rhombohedral PbAg₂Se₂O₈ (space group R3̄m, no. 166); DFT-PBEsol (remark: without LO-TO splitting); highest optical phonon frequency at Γ: 820 1/cm
tetragonal GaIr₂Mn (space group P4/mmm, no. 123); BLYP (remark: doubtful: it includes the strain energy of another functional's geometry); E_f: -0.24 eV/atom
orthorhombic NbTaAu₃Ag₃S₈ (space group C222, no. 21); r2SCAN+D3(BJ); volume: 26.1 Å^3/atom
rhombohedral CuCN (space group R3m, no. 160), at the lattice parameters of AgCN; rVV10 (remark: without LO-TO splitting); highest optical phonon frequency at Γ: 1999 1/cm
tetragonal In₅NiTi (space group P4/mmm, no. 123); DFT-PBEsol; density of electronic states g(E) within roughly 0.2 eV on either side of the Fermi level: 0.621 states/eV per atom; Hill shear modulus: 20.65 GPa; Hill-averaged Young's modulus: 57.29 GPa; elastic stiffness coefficient c11: 126.4 GPa; elastic stiffness coefficient c12: 46.45 GPa; elastic stiffness coefficient c13: 77.28 GPa
Al5P2As2Bi (space group R3m), -1.5% biaxial strain in the (0001) plane, other dimensions held; optB88-vdW; theoretical energy gap: 0.00 eV
tetragonal B₂NAs (space group P4̄m2, no. 115); CAM-B3LYP; theoretical energy gap: 3.87 eV
tetragonal Pt₂NbTaLa (space group I4̄m2, no. 119); SCAN; density of electronic states g(E) within roughly 0.2 eV on either side of the Fermi level: 1.228 states/eV per atom
ZnO, ε_[112̄0] = +2%, uniaxial; DFT-PBEsol; lowest zone-center optical phonon frequency (negative if imaginary): 88.27 1/cm; lattice thermal conductivity at 300 K, averaged over x, y and z: 45.08 W/(m·K); lattice thermal conductivity κ_⊥ (normal to c) at 300 K: 43.84 W/(m·K); c-axis lattice thermal conductivity at 300 K: 47.56 W/(m·K); κ_l,avg (300 K, no isotope scattering): 49.62 W/(m·K); vs experimental value: unstrained ZnO (P63mc): thermal conductivity = 54 W/(m K) (single crystal, along c, 300 K); unstrained ZnO (wurtzite, P63mc): thermal conductivity = 0.54 W/(cm K), or 54 W/(m K) (approximate value), thermal conductivity = 60 W/(m K) (in the basal plane)
monoclinic CuMnAu₄ (space group P2/m, no. 10); DFT-r2SCAN; total magnetic moment per atom: 0.74 μ_B/atom
CoMo (space group Pm-3m); HLE17 (remark: not the ground state); total magnetic moment per atom: 1.37 μ_B/atom
cubic NiPt₇ (space group Fm3̄m, no. 225), biaxial ε_∥ = +2%, (001) plane; PBEsol+SOC; density of electronic states g(E) within roughly 0.2 eV on either side of the Fermi level: 1.629 states/eV per atom; maximum atom-resolved spin moment: 0.789 Bohr magnetons; magnitude of the largest atomic orbital magnetic moment: 0.044 Bohr magnetons
calcite-type GaBO3 (space group R-3c); DFT-PBEsol; bulk modulus B_0: 203 GPa
rhombohedral IrSm₆O₁₂ (space group R3̄, no. 148); DFT-PBEsol (remark: doubtful); ρ: 8.163 g cm⁻³; average nearest-neighbour interatomic distance: 2.127 Å; lattice constant a: 9.833 Å; c-axis length: 9.376 Å; average Sm-site bond length (7 nearest neighbors): 2.350 Å
RhAu2Zn3 (space group P4/mmm); DFT-r2SCAN; ρ: 12.93 g cm⁻³; average nearest-neighbour interatomic distance: 2.658 Å; lattice constant a: 3.032 Å; c-axis length: 9.680 Å; average Au-site bond length (14 nearest neighbors): 2.898 Å
orthorhombic SnAlAu₂Sr (space group Imm2, no. 44); DFT-HSE06; lowest zone-center optical phonon frequency (negative if imaginary): 43.88 1/cm